r2SCAN meta-GGA gives orthorhombic MoRh2Al8 in Immm an atomic volume of 15 Å^3/atom.

r2SCAN meta-GGA predicts that Mg3Pt4Si2 in C2/m has a calculated band gap of 0.0 eV.

r2SCAN meta-GGA gives tetragonal HfNi15Sb4 in P4/mmm a closest Ni–Ni contact distance of 2.60 angstrom, a dNN(Hf–Ni) of 2.61 angstrom and a dNN(Ni–Sb) of 2.61 angstrom.

r2SCAN+rVV10 gives SrTmInBr6 in P-31c a CBM effective mass of 1.20 m_e.

r2SCAN shifted to the HSE06 gap gives orthorhombic PrPS in Pnma (remark: 4f levels left out) a calculated optical absorption onset relative to Eg of 0.72 eV, an absorption threshold for vertical transitions at α = 10 μm⁻¹ of 2.93 eV, an α_dir(589 nm) of 6.5 per μm and an ideal solar cell efficiency for a 0.5 μm thick absorber with direct absorption only of 12.6 %.

r2SCAN meta-GGA predicts that Tm2Os3Ga10 in P4/mbm has a plasma energy ħω_p of 1.34 eV, a root-mean-square Fermi velocity of 2.46 ×10⁵ m/s, a resistivity–mean free path product (ρλ) of 75.2 ×10⁻¹⁶ Ω m², a lowest plasma frequency ωp of 1.32 eV, a largest intraband plasma frequency of 1.34 eV and a resistivity–mean free path product along the best axis of 74.0 ×10⁻¹⁶ Ω m².

r2SCAN meta-GGA predicts that monoclinic CoNi2 in Cm has an atomic volume of 11 Å^3/atom.

r2SCAN+rVV10 gives rhombohedral UIClF in R3m a magnetic moment per atom of 0.0 μB/atom.